Computed values

| crystal | system | functional | remark | log10(r_net / s⁻¹) per site at 150 °C, competing reactions neglected | log10(r_net / s⁻¹) per site at 250 °C, competing reactions neglected | log10(r_net / s⁻¹) per site at 350 °C, competing reactions neglected | log10(r_net / s⁻¹) per site at 450 °C, competing reactions neglected |
|---|---|---|---|---|---|---|---|
| TiN(111), with a full layer of O in the places of the next N, and H on one O in three | reaction Ru(C6H6)(chd) → C12H13Ru* + H* (by C-H scission; Ru(C6H6)(chd) = (benzene)(1,3-cyclohexadiene)ruthenium), 0.93 nm² cell, gas at 10 Pa | transition-state theory on rev-vdW-DF2//r2SCAN+rVV10 | this method missed its lab check on sticking probabilities; a higher saddle may lie on the way; a structure isn't fully relaxed; other bonds change too; the product can fall back, so it assumes a further step that takes 1 s; with estimated vibrations | -28.6 | -25.9 | -24.1 | -22.8 |